Compound  Space group  Case  Functional  Remark  Result
orthorhombic Ta2ZnO6  Pbcn, #60  -  Boltzmann equation in the hybrid HSE06  -  off-diagonal share of the lattice thermal conductivity at 300 K in an HSE06 BTE calculation 20.05 %; κ_lat anisotropy (most conductive over least conductive direction) at T = 300 K in HSE06 1.7; smallest eigenvalue of the HSE06 κ_l tensor at 300 K 2.36 W/(m K); mean relative phonon linewidth at 300 K (HSE06) 2.9 %; orientationally averaged κ_ph at T = 300 K from the BTE with HSE06 force constants 3.12 W/(m K)
orthorhombic Re2VTa2  Cmcm, #63  -  r²SCAN  -  E_f -0.41 eV/atom
TeO3  R-3c  wavelength: 193  HSE06 with independent particles  -  optical absorption coefficient at 193 nm (HSE06 bands) 38.65 per μm; electronic dielectric constant ε_∞ (HSE06, IPA) 3.93; Abbe number ν_d calculated with HSE06 bands 23.2
ScAsO3  R-3  -  r²SCAN  -  E_f -2.52 eV/atom
rhombohedral ScBr3  R-3c, #167  -  r²SCAN+rVV10  -  average volume per atom 28.2 A^3/atom
ScTa2C3  Immm  -  r²SCAN  -  ρ 10.77 g/cc; decomposition energy ΔE_d (compound minus competing phases) -10 meV per atom; cohesive energy E_c 7.96 eV/atom; density of states at the Fermi level 0.23 per eV per atom
orthorhombic Sc2SeS2  Immm, #71  -  HSE06  -  calculated minimum vertical gap between the valence and conduction bands 2.58 eV
orthorhombic Ir2CoVTaMgSb3  Pna21, #33  -  r²SCAN  -  incompressibility 130 GPa
monoclinic WSrO4  P21/c, #14  -  r²SCAN+U  -  average volume per atom 13.3 A^3/atom
rhombohedral Sn3Ca2O8  R-3m, #166  -  r²SCAN  -  ε(0) 8.4
tetragonal VTaTiO6  I41md, #109  temperature: 300  Boltzmann equation in r²SCAN+U  without scattering by spins  r2SCAN+U direction-averaged lattice thermal conductivity κ_L at 300 K 3.72 W/(m K)
RbMnHfF7  Cmcm  (130) surface  r²SCAN+U  -  surface energy γ 0.40 J m⁻²
Os3Al2Ge2Si  P-4n2  -  HSE06  -  average volume per atom 14.4 A^3/atom
orthorhombic VS  Pmmn, #59  -  r²SCAN  -  shear modulus of elasticity 62 GPa; Young's modulus (Y) 151 GPa
cubic Ni2LiSi  Fm-3m, #225  -  r²SCAN  -  ρ 6.14 g/cc; decomposition energy ΔE_d (compound minus competing phases) -47 meV per atom; cohesive energy E_c 4.36 eV/atom; density of states at the Fermi level 0.54 per eV per atom
Fe2TiO5  Cmc21  -  r²SCAN+U  without LO-TO splitting  highest optical phonon frequency at Γ 752 cm⁻¹